Relaxed structures from a DFT study of the aqueous cleavage of the Si-H bond of Si(OSiH3)2(SiH3)-H (a cluster model of silicon's native oxide) by acid hydrolysis with H3O⁺; 3 further explicit waters

They can include metastable forms and fragments. Learned potentials proposed many of the starting structures.

The reactants' complex (19 H, 6 O and 4 Si atoms, charge +1, singlet), relaxed in B3LYP-D4 in a continuum of water:
29
pbc="F F F"
Si 0.139 1.259 2.472
O 0.656 1.138 0.893
Si 0.143 1.475 -0.644
Si -0.991 3.534 -0.713
O -0.865 0.262 -1.149
Si -2.388 -0.327 -0.815
H 1.34 1.395 -1.504
O -0.483 -2.788 1.159
O 2.927 -0.587 0.721
O 0.723 -1.618 -2.588
O 1.599 -2.505 -0.344
H 1.299 1.652 3.3
H -0.934 2.278 2.547
H -0.378 -0.061 2.901
H -0.189 4.585 -0.035
H -1.217 3.92 -2.129
H -2.305 3.402 -0.031
H -2.46 -1.692 -1.375
H -2.592 -0.342 0.652
H -3.395 0.551 -1.454
H -0.455 -3.593 1.701
H 0.787 -2.627 0.264
H -0.572 -2.059 1.796
H 2.267 0.132 0.795
H 3.638 -0.231 0.165
H 0.076 -0.948 -2.285
H 0.209 -2.265 -3.096
H 2.166 -1.747 0.054
H 1.255 -2.191 -1.259

The products' complex (19 H, 6 O and 4 Si atoms, charge +1, singlet), relaxed in B3LYP-D4 in a continuum of water:
29
pbc="F F F"
Si 0.071 2.602 1.71
O -0.086 1.376 0.593
Si 0.698 0.679 -0.68
Si 2.812 1.621 -1.032
O 0.78 -0.918 -0.435
Si 0.931 -2.312 0.428
H 1.899 -0.04 2.713
O -2.779 -2.041 -0.473
O -2.306 -0.298 1.296
O -1.875 -1.299 -2.671
O -0.271 0.802 -2.016
H 1.46 3.115 1.669
H -0.884 3.678 1.366
H -0.242 2.044 3.043
H 3.666 1.43 0.168
H 2.685 3.073 -1.316
H 3.443 0.948 -2.196
H 0.349 -3.411 -0.375
H 2.366 -2.578 0.68
H 0.21 -2.189 1.715
H -2.58 -1.315 0.249
H -2.011 -0.735 2.111
H -3.746 -2.131 -0.551
H 2.494 0.18 2.293
H -1.564 0.288 1.04
H -1.278 -0.527 -2.503
H -2.393 -1.73 -1.416
H -0.54 1.674 -2.344
H -1.312 -1.986 -3.064

The products' complex (19 H, 6 O and 4 Si atoms, charge +1, singlet), relaxed in B3LYP-D4 in a continuum of water:
29
pbc="F F F"
Si 2.206 1.254 1.155
O 1.369 0.062 0.367
Si 0.206 -0.461 -0.624
Si -0.338 -2.694 -0.239
O 0.527 -0.185 -2.183
Si 1.041 0.761 -3.44
H 2.071 -2.832 2.499
O -2.728 1.362 -1.997
O -1.135 0.544 -0.305
O -1.845 0.998 2.068
O 0.097 -0.536 3.536
H 3.041 0.613 2.192
H 3.062 1.963 0.176
H 1.25 2.203 1.769
H -1.443 -3.076 -1.155
H -0.78 -2.854 1.168
H 0.845 -3.55 -0.498
H 2.286 1.461 -3.05
H -0.018 1.746 -3.762
H 1.288 -0.126 -4.598
H -1.77 1.938 2.307
H -3.118 0.628 -2.501
H -2.277 1.917 -2.657
H -1.462 0.75 0.662
H -1.826 0.891 -1.056
H -2.766 0.752 2.258
H -0.565 -0.056 3.001
H 0.505 -1.166 2.923
H 2.276 -2.306 1.988
